Simulation summary

We ran HSE06 on monoclinic Mg₄SiS₆ [Cc, monoclinic] and found that its κ_lat (a axis, 300 K, HSE06 BTE) is 1.53 W/mK, its κ_lat along the b axis at 300 K from the phonon Boltzmann equation in HSE06 is 1.24 W/mK, its κ_L,c (300 K, BTE, HSE06) is 1.33 W/mK, its phonon mean free path at 50% cumulative lattice thermal conductivity at 300 K (BTE, HSE06) is 13.2 nm, its orientation-averaged phonon thermal conductivity at 300 K excluding phonon-isotope scattering (BTE with the HSE06 hybrid functional) is 1.37 W/mK and its relative contribution of four-phonon processes to the scattering of heat-carrying modes at 300 K, from the Boltzmann transport equation with HSE06 is 31.7 %. We ran HSE06 on CrF2 [Pbcn] (remark: without scattering by spins) and found that its κ_lat (a axis, 300 K, HSE06 BTE) is 5.22 W/mK, its κ_lat along the b axis at 300 K from the phonon Boltzmann equation in HSE06 is 8.75 W/mK, its κ_L,c (300 K, BTE, HSE06) is 1.55 W/mK, its orientation-averaged phonon thermal conductivity at 300 K excluding phonon-isotope scattering (BTE with the HSE06 hybrid functional) is 5.18 W/mK and its HSE06 BTE lattice thermal conductivity κ_L in the best-conducting direction at 300 K is 8.75 W/mK.